Simulation summary

the reaction cyclo[C(C(C)(CH2))CH(O)CC(C)CHCH]* → CH2C(C)CCHCHC(C)CCHO* on Ru(0001) was studied in rev-vdW-DF2 (remark: this method missed its lab check), where its barrier height from the adsorbed reactant to the transition state equals 0.46 eV.
dissociation of adsorbed AlBrCl into adsorbed AlCl and an adsorbed Br atom on Al-terminated γ-TiAl(110) was studied in harmonic transition-state theory on optB88-vdW//rev-vdW-DF2 (remark: the same calculation in rev-vdW-DF2 missed its lab check on barriers), where its log10 of the rate constant of the forward reaction in s⁻¹ at 200 °C equals 9.8, its log10 of the rate constant of the forward reaction in s⁻¹ at 300 °C equals 10.3, its log10 of the rate constant of the forward reaction in s⁻¹ at 400 °C equals 10.6 and its 300 °C reverse rate constant per site at unit coverages, log10(k/s⁻¹) equals 11.5.
Within PBE0-D3(BJ) on r2SCAN+rVV10 geometries, the reaction Zn-O + H2O → Zn-OH + H-O of one molecule with one Zn-O bond in Zn2SiO4 in non-crystalline form (at one representative 1.96 Å Zn–O bond, attacked Zn coordinated by 4 O, leaving O by 1 Si and 2 Zn at 113° and 121° to that bond) (remark: a learned potential made the glass) is found to have a computed band gap Eg at Γ of the pristine host (no molecule present) of 4.85 eV, a computed Eg(Γ) of the cell in the reactant complex of 4.96 eV, a computed Eg(Γ) at the transition state of 4.97 eV and a computed Γ–Γ gap of the periodic cell in the product configuration of 4.87 eV.
Within LAK ΔSCF on r2SCAN geometries, an O atom (of a hydroxyl; neighbours Ga at 2.03 Å (which has 5 O), In at 2.30 Å (4 O); H at 0.980 Å; 0.98 Å from the defect) at interstitial H (charge -1; as a hydroxyl; nearest metals Ga at 2.4 Å, Ga at 2.7 Å, In at 2.7 Å, Ga at 2.8 Å and Ga at 3.1 Å) in amorphous indium gallium zinc oxide with an atomic ratio of In:Ga:Zn = 2:1:1 (remark: a learned potential made the glass; the structure isn't a minimum in HSE06; it may ionize in a larger cell; metals trap two of the electrons, and in HSE06 such forms are almost never as stable as charge +1; without the cell's charged background, about 0.2 eV higher per unit of positive charge) is found to have an O 1s XPS binding energy shift vs. the mean over O atoms in the defect-free film of 1.27 eV.
Sc-substituted wurtzite GaN (25% cation-site substitution) (zero stress, one Ga36Sc12N48 special quasirandom structure (SQS)) was studied in HSE06 on r2SCAN+rVV10 geometries (remark: this method missed its lab check), where its computed band gap (counting any defect levels) equals 3.66 eV.
The etch step (*Ge)(*GeH)(*Si)SiF + HF(g) + H2O(g) → (*Ge)(*Si)SiF2 + *GeH2 + H2O(g) (HF breaking the Si-Ge dimer bond, with H2O as the proton's relay) on H-terminated Si0.5Ge0.5(100)-(2×1) surface with one H per dimer atom (starting geometry around one Si atom: bonds of 1.61 Å (Si-F), 2.36 Å (Si-Si), 2.39 and 2.45 Å (Si-Ge), in a cell of 1.22 nm²) was studied in RPBE//r2SCAN+rVV10 (remark: not checked against measurements; one random arrangement of the alloy), where its ΔEco-ads of the two molecules prior to reaction (negative means binding) equals -0.25 eV, its reaction energy ΔE = E(separated products) − E(separated reactants) equals -0.93 eV, its E(adsorbed products) − E(separated reactants) equals -0.89 eV and its product desorption energy equals -0.04 eV.
Within HSE06-D3(BJ)//r2SCAN+rVV10, the reaction Hf* + 4 F* + HBr(g) → Hf vacancy + HfF3Br(g) + HF(g) at a top Hf atom (originally bonded to 6 F) on amorphous HfF4 (a-HfF4) (surface unit cell of 1.39 nm²) (remark: r2SCAN+rVV10 missed its lab check on which materials etch; one site of one small amorphous model) is found to have an energy of the overall reaction per atom removed of 2.83 eV.
Within ωB97M-V//PBE0-D3(BJ), the gas-phase reaction TeCl(hmds) → TeCl + hmds (hmds: bis(trimethylsilyl)amido) (remark: not checked against measurements; spin-orbit coupling is treated only roughly) is found to have a ΔH_diss(298 K) of the bond of 253.2 kJ/mol, a G(products) − G(reactants) at 298 K and 1 bar of 196 kJ/mol, a G(products) − G(reactants) at 500 K and 1 bar of 157 kJ/mol and a G(products) − G(reactants) at 700 K and 1 bar of 118 kJ/mol.
Within CCSD(T)//PBE0-D3(BJ), the gas-phase reaction Zr(NHiPr)(NMe2)3 → Zr(NH2)(NMe2)3 + propene (remark: not checked against measurements) is found to have an enthalpy of activation, ΔH‡, at T = 298 K for one step of 279.7 kJ/mol.
the gas-phase dissociative ionization e⁻ + CuCl(OH) → CuCl + OH⁺ + 2 e⁻ was studied in CCSD(T)//ωB97X-D3(BJ) (remark: not checked against measurements), where its thermochemical threshold Eth(0 K) equals 15.40 eV.
CH2CHCH on Si-terminated CoSi2(111) was studied in rev-vdW-DF2, where its nearest surface Si distance from adsorbate C equals 1.86 Å, its nearest surface Co distance from adsorbate C equals 2.10 Å, its d_C–H of the adsorbed species equals 1.10 Å and its length of the longest C-C bond within the adsorbed species equals 1.49 Å.
Within harmonic transition-state theory on rev-vdW-DF2, the reaction C2H4* → CH2CH* + H* on Ir(211) (remark: this method missed its lab check on barriers) is found to have a log10 of the rate constant of the forward reaction in s⁻¹ at 200 °C of 10.9, a log10 of the rate constant of the forward reaction in s⁻¹ at 300 °C of 11.2, a log10 of the rate constant of the forward reaction in s⁻¹ at 400 °C of 11.5, a 300 °C reverse rate constant per site at unit coverages, log10(k/s⁻¹) of 7.3 and a log10 of the reactive sticking coefficient at 300 °C of 0.0.
Within r2SCAN+rVV10, F2 adsorbed on bare α-quartz SiO2(0001), closed by siloxane bridges (coverage 0.70 per nm², intact) (remark: not checked against measurements) is found to have an E_ads (negative for stable adsorption) of -0.13 eV.
a free-standing (011) film of 8 cation layers cut from polar orthorhombic (Pca21) HfO2 (polar axis c, in-plane lattice relaxed, with areas as cut, bare, faces named by its polarization as cut) was studied in r2SCAN+rVV10 (remark: not checked against measurements; the film left that phase as it relaxed, and what it became depends on the search), where its average bond length d_avg of O coordinated to 3 metal atoms at the surface with negative polarization charge equals 2.12 Å and its mean net atomic charge from Bader analysis for oxygen bonded to 3 cations on the face at the negative end of the polarisation equals -1.31 e.
Ag (single atom) / free-standing pristine 1L 1T-TiS2 was studied in rev-vdW-DF2 on r2SCAN+rVV10 geometries (remark: not checked against measurements), where its trans-sheet penetration energy barrier measured from the as-landed position equals 2.69 eV.
an isolated pair of neutral Mn and La atoms (lowest electronic state found, relative to the separate atoms) was studied in scalar-relativistic CCSD(T) (remark: not checked against measurements), where its pair interaction energy at an interatomic distance of 0.4 Å equals 4099.6 eV, its pair interaction energy at an interatomic distance of 0.45 Å equals 2917.2 eV, its pair interaction energy at an interatomic distance of 0.5 Å equals 2079.4 eV, its pair interaction energy at an interatomic distance of 0.6 Å equals 1119.9 eV, its pair interaction energy at an interatomic distance of 0.7 Å equals 653.9 eV and its pair interaction energy at an interatomic distance of 0.8 Å equals 393.4 eV.
An O atom (bonded to 2 In and 1 Ga; 3.50 Å from the defect) at interstitial H (charge -1; as a hydroxyl; nearest metals Ga at 2.4 Å, Ga at 2.4 Å, Zn at 2.6 Å, Zn at 3.1 Å and Zn at 3.1 Å) in am-InGaZnO4 was studied in HSE06 on r2SCAN geometries (remark: such values missed their lab check; a learned potential made the glass; metals trap two of the electrons, and in HSE06 such forms are almost never as stable as charge +1; includes a lasting rearrangement of the glass), where its ¹⁷O C_Q equals 5.27 MHz.
Within transition-state theory on optB88-vdW//r2SCAN+rVV10, bis(ethylbenzene)molybdenum adsorbed on a full inhibitor layer of pyridine (bound by pyridine → C5H4N* + ½ H2; 4.6 per nm²), less one molecule per cell, on pristine Mo(110) (1.54 nm² surface unit cell) (remark: not checked against measurements; a structure isn't fully relaxed; with estimated vibrations) is found to have an Arrhenius activation energy for molecular desorption (250 °C) of 0.69 eV, a log10 k_des (k_des in s⁻¹) for desorption of the intact molecule at 150 °C of 10.2, a log10 k_des (k_des in s⁻¹) for desorption of the intact molecule at 250 °C of 11.8 and a log10 k_des (k_des in s⁻¹) for desorption of the intact molecule at 350 °C of 12.8.
antimony cluster (n = 6) on a monolayer WS2 support (unreacted adsorbed state) was studied in DFT (PBEsol) (remark: the same calculation in r2SCAN+rVV10 missed its lab check; the flat form isn't level), where its energy of the heaped or upright form less the flat-lying form equals -1.91 eV.
Within DFT (PBEsol), monoclinic ZrO2 (P21/c) (epitaxially strained to the (001) plane of the polar phase at +1% biaxial strain, in its own lowest-energy orientation) (remark: not checked against measurements) is found to have a shortest pseudocubic lattice parameter of 5.101 Å, an intermediate pseudocubic lattice parameter of 5.243 Å and a longest edge of the pseudocubic cell of 5.309 Å.
Within rev-vdW-DF2, CH3CH(ads) on TiN(100) with N/Ti termination is found to have a Bader net charge Q_ads of -0.12 e, a ΔΦ upon adsorption (1 adsorbate per 1.07 nm²) of -0.05 eV and a highest harmonic vibrational frequency of the adsorbate of 2986 cm^-1.
antipolar orthorhombic (Pbca) ZrO2 with Y on 6.25% of the cation sites, Ti on 3.12% of the cation sites and compensating vacancies on 1.56% of the O sites (stress-free, one quasi-random Zr29Y2TiO63 cell) was studied in r2SCAN+rVV10 (remark: not checked against measurements), where its shortest pseudocubic lattice parameter equals 5.057 Å, its intermediate pseudocubic lattice parameter equals 5.084 Å and its longest edge of the pseudocubic cell equals 5.266 Å.
Cd-substituted Pbca HfO2 (antipolar orthorhombic), Cd/(all cations) = 6.25%, compensating O vacancy site fraction = 3.12% (zero stress, one Hf30Cd2O62 special quasirandom structure (SQS)) was studied in r2SCAN+rVV10, where its mean net Bader charge of Cd equals 1.32 e, its mean net Bader charge of Hf equals 2.72 e and its mean net Bader charge of O equals -1.36 e.
gaseous 1,4-C6H4F2 (name: 1,4-difluorobenzene) was studied in r2SCAN-D4//ωB97X-D3(BJ), where its adiabatic ionisation potential (AIP) equals 8.83 eV.
Within HSE06 ΔSCF on r2SCAN+rVV10 geometries, an Al atom (bonded to 3 C, and to O of the surface) of intact adsorbed AlMe3 on hydroxylated α-Al2O3(0001), with 15.3 bridging OH per nm² (coverage 0.73 per nm²) (remark: its lab check passed, but had no case like this; its calibration, in a metal, may not carry over) is found to have a binding energy Eb of the aluminum 2p3/2 level with respect to the vacuum level of the surface without adsorbates (calibrated to one measured line) of 76.80 eV.
Within r2SCAN-D4//ωB97X-D3(BJ), gaseous OsO2Cl⁺ (singlet, cation of: chlorodioxoosmium) is found to have an E(triplet) − E(singlet) of 0.42 eV.
the intermediate in the aqueous cleavage of the Si-O bond of Si(C2H5)(OH)2-OSiH3 (a cluster model of a low-k film or a silane's monolayer) by water (3 further explicit waters, in pure water, associative path; at this point: adduct) was studied in B3LYP-D4/C-PCM, where its r(Si–O_leaving) equals 1.780 Å.
Within DFT (r2SCAN), an O atom (bonded to 2 In and 1 Ga; 1.99 Å from the defect) at an O vacancy (charge +2; the missing O was bonded to 4 In; nearest metals In at 2.0 Å, In at 2.2 Å, In at 2.5 Å, Ga at 3.2 Å and In at 3.5 Å) in In-Ga-O in the amorphous phase (In:Ga at. ratio 1:2) (remark: such values missed their lab check; a learned potential made the glass; includes a lasting rearrangement of the glass) is found to have a ¹⁷O C_Q of 4.76 MHz and an asymmetry parameter η of the electric field gradient tensor of 0.24.
V_O in amorphous In-Ga-O (In:Ga = 3:1 at. ratio) (number of atoms: 180, sample index: 5) was studied in DD-PBE0 + transition-state theory with r2SCAN prefactors (remark: a learned potential made the glass; not checked against measurements; corrected for the glass's own relaxation), where its Ea(D) of the defect (q = +2, 100–400 °C) equals 1.57 eV and its log10 of the Arrhenius prefactor of the diffusivity in cm²/s for charge +2 between 100 and 400 °C equals -0.8.
AlCl3 on the fluorinated (111) surface of bixbyite Y2O3 carrying 3.1 bridging F atoms per nm² (non-dissociative adsorption, θ = 0.52 nm⁻²) was studied in RPBE-D3//r2SCAN+rVV10 (remark: not checked against measurements), where its binding energy relative to ½ Al2Cl6 (negative = more stable than ½ Al2Cl6) equals -2.40 eV.
Within DFT (r2SCAN), one N atom replacing one O atom in amorphous Ga-Zn oxide (Ga:Zn atomic ratio 5:1) (at the oxygen site bound to gallium at 1.81 and 1.84 Å and to zinc at 2.08 Å before defect formation) (remark: a learned potential made the glass; not checked against measurements, and a related check on crystals missed; one site in one model) is found to have a transition level (+/-) above Ev of 0.75 eV.
Within DFT (PBEsol), Mg-substituted wurtzite ZnO (66.7% cation-site substitution) ((0001)-oriented film at 0% biaxial strain, single Mg32Zn16O48 special quasirandom structure) (remark: the same calculation in HSE06 missed its lab check) is found to have a computed band gap (counting any defect levels) of 2.29 eV.